Formula	System	Method	Remark	73Ge isotropic hyperfine interaction at the main spin-bearing atom, charge state 0 [MHz]
interstitial H atom near the interface of a HfO$_{2}$ layer on Ge(001)	0.5 Å into the Ge from interface 2, the lower (001) face of Ge against HfO2, bonded to 1 O at charge +1, bonded to 1 O at charge -1	HSE06	one site in one model; this method missed its lab check	-130.1